Calculated properties

| Compound | Method | Result |
|---|---|---|
| CHC(C)C adsorbed on the Ni (111) facet | rev-vdW-DF2 | shortest C–Ni bond length between adsorbate and surface 1.83 angstrom; r_max(C–C), adsorbate-internal bonds 1.49 angstrom; intra-adsorbate C–H bond length 1.10 angstrom |
| CH2NH2 adsorbed on the Al/Ni-terminated NiAl(110) surface | rev-vdW-DF2 | shortest C–Ni bond length between adsorbate and surface 2.02 angstrom; shortest N–Al bond length between adsorbate and surface 2.02 angstrom; intra-adsorbate C–H bond length 1.10 angstrom; intra-adsorbate C–N bond length 1.51 angstrom; intra-adsorbate N–H bond length 1.03 angstrom |
| CH2C(CH2)NC(CH3)NC(CH2)CH2 adsorbed on Ni-terminated δ-Ni2Si(100) (axes b < a < c) | rev-vdW-DF2 | shortest C–Ni bond length between adsorbate and surface 2.02 angstrom; shortest N–Ni bond length between adsorbate and surface 1.93 angstrom; shortest N–Si bond length between adsorbate and surface 1.85 angstrom; r_max(C–C), adsorbate-internal bonds 1.50 angstrom; maximum C–N bond distance in the adsorbate 1.45 angstrom |